Computed values

PtPd3Si2Ge2 (Cmc2_1, No. 36)
functional: LAK
remark: doubtful: it includes the strain energy of another functional's geometry
E_mix (ref. PtPd3Si4 and PtPd3Ge4, both Cmc21): 13.43 meV/atom